DFT results

r2SCAN+rVV10 predicts that YbScAu2 (Fm-3m) has an absolute spin polarisation at the Fermi level of 22 %.